First-principles data

At the PET-MAD-S 1.6 (machine-learned potential) level, MoIr2Rh4Ga (P4/mmm) shows a B_0 of 252 GPa.
At the r2SCAN level, V3Se4(010) (C2/m) (6.7-Å-thick slab) (remark: not the ground state; doubtful) shows an ionization potential of 5.1 eV.
At the PBEsol level, Sr6Rh2Ag(10-11) (P-31m) (9.5-Å-thick slab) shows a density of states N(E) averaged over approximately E_F ± 0.2 eV of 0.616 states/eV per atom.
At the LDA level, an atomically thin sheet of Hf2Zr2SnS10 (C2/m) (layer number N = 1) shows an ionization potential of 6.6 eV.
According to r2SCAN, RuPt4NiGe4 (Amm2) has an a of 7.399 Å, a b of 3.401 Å and a length of lattice vector c of 12.28 Å.
At the r2SCAN level, CdIn2SnAsP3 (Cm) shows a mass density of 4.963 g/cm³, an average nearest-neighbor distance ⟨d_NN⟩ of 2.549 Å, an a of 8.442 Å, a b of 8.444 Å, a length of lattice vector c of 7.247 Å and a cell angle beta (conventional cell) of 125.5 °.
At the r²SCAN+D3(BJ) level, Lu substituting for Hf in cubic Hf3N4 (I-43d) (1 in 24) shows an energy of substitution of 1.3 eV.
At the r2SCAN level, Zr2GeSiO8 (C2) shows an average electron effective mass of 0.72 m₀.
According to HSE12s, a neutral Si vacancy in Co3NiSiGe (Pmn21) (calculated in a cell of 24 atoms) has a density of states N(E) averaged over approximately E_F ± 0.4 eV of 0.205 states/eV per atom, a spin polarization around the Fermi energy of 5.03 %, a M_tot per cell of 22.77 Bohr magnetons and a maximum spin magnetic moment on a single atom of 2.338 Bohr magnetons.
At the PBEsol level, a neutral Pt vacancy in Fe3CoPtNi3 (Fmmm) (32-atom cell, chemical potentials of the pure elements) shows an E_form of 2.5 eV.
According to BEEF-vdW, PdAl (Pnma) has a density of states N(E) averaged over approximately E_F ± 0.4 eV of 0.410 states/eV per atom.
According to PBEsol, inverse Heusler Fe2CoGe(110) (8.0-Å-thick slab) has a magnetization M of 1.4 μ_B/atom.